- ZnHg2Cd2Se2S3 (space group Cm): Stillinger-Weber (force field) Voigt–Reuss–Hill shear modulus 29.63 GPa, VRH Young's modulus 76.79 GPa, maximum phonon frequency at Γ (simulation cell) 416.7 cm⁻¹, mixing enthalpy with respect to Cm Cd2Hg2ZnS5 and Cm Cd2Hg2ZnSe5 6.344 meV per atom, Poisson's ratio (Voigt–Reuss–Hill average) 0.296, isotropic aggregate V_P 4.035 km s⁻¹
- SnHfSrRaO6 (space group F-43m), point defect Bi(Hf), substituted fraction x = 1/4: HLE16 net spin magnetization integrated over the cell 0.926 μB, max. atomic spin moment m_s 0.180 μB
- CdSrH4F8 (space group F222): TPSSh calculated E_gap 7.24 eV
- A15 V3Si (space group Pm-3n), Ga substituting for Si, 1 in 8: PBEsol mean density of states in a window of roughly ±0.4 eV centred on E_F 1.252 states/eV per atom